Computed values

Q: What does mBEEF give for ordered Sr₀.₅Ca₀.₅Cl₂ (P4/mmm, No. 123) (remark: doubtful: the cell and its end members may not have kept one structure)?
A: The formation energy referenced to the Fm3̄m phases of SrCl₂ and CaCl₂ is 6.768 meV atom⁻¹.